Simulation summary

aqueous cleavage of the Si-N bond of Si(OSi(OH)3)(OH)2-NHSiH3 (a cluster model of nitride with silica on it) by HF with HCl, 3 additional explicit water molecules, 1 M preassociated etchant, associative pathway by PBE0-D3(BJ)/SMD//B3LYP-D4 (remark: this method missed its lab check; the change with temperature is unreliable; ωB97M-V's Si-N barriers are far below those from measured etch rates) -> log₁₀(k_TST/s⁻¹) per bond (80 °C, [preassociated etchant] = 1 M) 8.9
a-InZnO (In:Zn = 5:1), In atom (bonded to 6 O at 2.11 to 2.38 Å), melt-quench model no. 5, without defects by LAK on r²SCAN geometries (remark: such values missed their lab check, which had only other elements; a learned potential made the glass) -> ¹¹⁵In quadrupolar coupling constant C_Q 159 MHz
galena (PbS) (Fm-3m, No. 225), arsenic interstitial defect (As_i) by HSE06 (remark: the guest may have taken a host atom's site) -> nearest-neighbour As–S distance, charge state +3 2.22 Å
hydroxylated m-HfO2(-111) slab carrying 2.3 terminal OH and 2.3 bridging OH groups per square nanometre, reaction O-H* + GeCl4 → O-GeCl3* + HCl (first ligand exchange), cell area 1.31 nm² by HSE06-D3(BJ)//r²SCAN+rVV10 (remark: not checked against measurements; other bonds change too) -> net energy change from isolated reactants to isolated products -0.42 eV, reaction energy from isolated reactants to adsorbed products (before desorption) -1.08 eV, desorption energy of the gaseous byproduct 0.66 eV
rutile TiO2, titanium-site osmium (Os_Ti), total spin moment of 2 μB in the 0 charge state and 1 μB in the -1 charge state by DD-r²SCAN (remark: depends on the cell's size) -> E(0/-1) - E_VBM 2.81 eV, E_CBM - E(0/-1) 0.66 eV
Si diffusion along the coincidence interface of Mo(110) with Ta-terminated WC-type TaN(0001), matched at 15:14 surface cells, rotated by 0.4°, TaN strained by 1.4% and -0.7% by GGA-PBEsol (remark: the same calculation in r2SCAN missed its lab check; an idealized interface) -> activation enthalpy of diffusion in the [-111] direction, including any defect formation enthalpy 4.26 eV, activation enthalpy of diffusion in the [1-12] direction, including any defect formation enthalpy 4.00 eV
the reaction POF3* → PF3* + O* on Pt(111) by harmonic transition-state theory on rev-vdW-DF2 (remark: this method missed its lab check on barriers; the barrier may be too low, as DFT didn't follow the whole path) -> log10 k_fwd (s⁻¹) at 200 °C 4.5, log10 k_fwd (s⁻¹) at 300 °C 5.7, log10 k_fwd (s⁻¹) at 400 °C 6.5, base-10 logarithm of the per-site reverse rate constant in s⁻¹ at 300 °C and unit coverages 6.5, log₁₀ of the surface reaction probability per collision from the gas phase at 300 °C -7.5
near-interface N_O in an a-SiO2/a-InGaZnO4 stack, 0.3 Å into the amorphous SiO2 from interface 1, at a site bonded to 1 In + 1 Si + 1 Zn, Fermi level at the VBM of amorphous InGaZnO4, against N2 molecules and O2 molecules by HSE06 (remark: one site in one model; not checked against measurements) -> E_f (q = 0) 4.89 eV
elementary step HCOOH* → CHOH* + O* on CO-covered Rh(211) with 9.4 preadsorbed CO per nm², supercell area of 1.07 nm² by harmonic transition-state theory on rev-vdW-DF2 (remark: this method missed its lab check on clean surfaces' barriers; the barrier may be too high, as the path starts above the reactants' lowest state) -> log10 k_fwd (s⁻¹) at 200 °C -8.5, log10 k_fwd (s⁻¹) at 300 °C -5.0, log10 k_fwd (s⁻¹) at 400 °C -2.5, base-10 logarithm of the per-site reverse rate constant in s⁻¹ at 300 °C and unit coverages 4.4, log10(reaction probability per collision from the gas) at 300 °C, site blocking by the layer ignored -15.5
amorphous Ga-Zn oxide (Ga:Zn = 1:1), Ga atom (bonded to 4 O; 3.17 Å from the defect) at an O vacancy holding one H (charge +1; as H on metal; the missing O was bonded to 1 Ga and 3 Zn; nearest metals Ga at 1.9 Å, Zn at 2.1 Å, Zn at 2.7 Å, Ga at 2.8 Å and Zn at 3.1 Å) by LAK on r²SCAN geometries (remark: such values missed their lab check; a learned potential made the glass; the sign means little, as η is near 1) -> ⁷¹Ga quadrupole coupling C_Q (eQV_zz/h) 14.1 MHz
a-InGaO (In:Ga = 2:1), O atom (bonded to 2 In and 1 Ga; 3.15 Å from the defect) at interstitial H (charge -1; as H on metal; nearest metals In at 1.8 Å, In at 2.0 Å, In at 2.1 Å, Ga at 3.2 Å and In at 3.5 Å) by HSE06 on r²SCAN geometries (remark: such values missed their lab check; a learned potential made the glass; usually not the lowest form at this charge) -> C_Q(¹⁷O) 4.77 MHz
polar Pca2₁ Hf0.5Zr0.5O2 with anion-site N at 3.12% and charge-compensating O vacancies at 1.56% of the O sites, epitaxially strained to the (111) plane of the polar phase at +2% biaxial strain, in its own lowest-energy orientation, single Hf16Zr16O61N2 SQS by r²SCAN+rVV10 -> CN_eff(N) 3.8, average bond length of N 2.138 Å
Y2O3 (amorphous), reaction Y-O + NH3 → Y-NH2 + H-O of one molecule with one Y-O bond, reaction at one typical 2.21 Å bond, where the attacked Y has 6 O ligands and the departing O binds 4 Y at 94°, 106° and 132° to that bond by transition-state theory on r²SCAN+rVV10 (remark: not checked against measurements; a learned potential made the glass; other bonds change too; the search is unsure in glasses with a metal; the highest of 2 saddles; includes the molecule's move from another atom, where it may react more easily; the attacked bond doesn't fully break; no tunnelling or back reaction) -> log10(k/s⁻¹) at 400 °C, with the molecule already next to the bond 5.0, log10(k/s⁻¹) at 900 °C, with the molecule already next to the bond 8.5
rutile GeO2 (P42/mnm), F on O's site next to Ga on Ge's site, in its lowest form at each charge by HSE06 (remark: not checked against measurements) -> formation energy change ΔE_form of the defect in charge state 0 for a -1.5% hydrostatic change in cell volume 88 meV, formation energy change ΔE_form of the defect in charge state 0 for a +1.5% hydrostatic change in cell volume -88 meV, formation energy at -2% (001) biaxial strain relative to the unstrained crystal, q = 0 140 meV, formation energy at +2% (001) biaxial strain relative to the unstrained crystal, q = 0 -152 meV, strain-induced shift in formation energy for charge state q = 0, uniaxial stress along [100], ε = -1% 19 meV, strain-induced shift in formation energy for charge state q = 0, uniaxial stress along [100], ε = +1% -21 meV
the transition state of the gas-phase ligand exchange TiI4 + In(CH3)3 → Ti(CH3)I3 + In(CH3)2I, singlet path by ωB97X-D3(BJ) -> Ti-I distance (breaking bond) 2.56 Å, breaking-bond Ti-I MBO 1.10, In-C distance (breaking bond) 2.19 Å, breaking-bond In-C MBO 0.90, length of the developing titanium–carbon bond 3.09 Å, Ti–C Mayer bond order (forming bond) 0.14
tetragonal Nb4N3 (I4/mmm, No. 139), nitrogen-site silicon (Si_N), most favorable crystallographically distinct site by RPBE on r²SCAN geometries (remark: not checked against measurements) -> dissolution energy of Si with bulk Si and N2 as reference states 4.58 eV